1. Sr₂ZnO₂Cl₂ (C2/m, #12): MACE-MPA-0 (machine-learned potential) energy of formation -2.40 eV per atom
2. Co₂GaBiO₆ (R3, #146): rSCAN (remark: not the ground state; doubtful: it includes the strain energy of another functional's geometry) energy of formation -1.41 eV per atom
3. In₃BN₄ (P4̄3m, #215): HSE06 energy of formation 0.09 eV per atom
4. LiLu₂NbO₆ (R3, #146): r²SCAN energy of formation -3.30 eV per atom
5. YCuZn (C2/m): LDA (remark: doubtful: it includes the strain energy of another functional's geometry) energy of formation -0.33 eV per atom
6. RbScS₂ (P6₃/mmc, #194): PET-OMAD-S+D3(BJ) (machine-learned potential) energy of formation -1.94 eV per atom
7. Mg₂Hg₄Se₅Te (P3m1, #156): PET-OMat-S (machine-learned potential) energy of formation -0.51 eV per atom
8. SrLaAu₂Sb₂ (P3̄m1, #164): LDA energy of formation -0.94 eV per atom
9. In₃B₂AsSb₄ (R3m, #160): HSE06 energy of formation 0.23 eV per atom
10. Zn₂Hg₄Se₅Te (P3m1, #156): r²SCAN energy of formation -0.38 eV per atom
11. PdAgZnIn (F-43m): r2SCAN+SOC energy of formation -0.27 eV per atom
12. Rb₃K₃Te₂SSe₃ (R3, #146): PBEsol energy of formation -0.88 eV per atom
13. CaIr3B (Pm-3m): r2SCAN+rVV10 (remark: doubtful: it includes the strain energy of another functional's geometry) energy of formation -0.35 eV per atom
14. Ca9Te2Se (C2/m): r²SCAN energy of formation -0.89 eV per atom
15. NbCo₂Pt (Fm3̄m, #225): LAK energy of formation -0.24 eV per atom
16. Ag₂GeSiTe₄ (Fmm2, #42): HSE06 energy of formation -0.09 eV per atom
17. MgAg₂GeSe₄ (I4̄, #82): LDA energy of formation -0.41 eV per atom
18. Mg₃Zn₂Te₅ (I4̄m2, #119): r2SCAN+D3(BJ) energy of formation -0.82 eV per atom
19. CsRb₂K₃TeS₂Se₃ (P1, #1): PET-MAD-S 1.6 (machine-learned potential) energy of formation -1.11 eV per atom
20. MgNiP (P6̄m2, #187): SevenNet-0 (machine-learned potential) energy of formation -0.62 eV per atom
21. SbP₃O₄F₄ (P1, #1): LDA (remark: doubtful: it includes the strain energy of another functional's geometry) energy of formation -1.98 eV per atom
22. CuGe₂P₃ (Imm2, #44): PBEsol energy of formation -0.10 eV per atom
23. CsNaMoCl₆ (P312, #149): HSE06 energy of formation -1.51 eV per atom
24. CoAlGe (P4/nmm): PET-OMat-S (machine-learned potential) energy of formation -0.34 eV per atom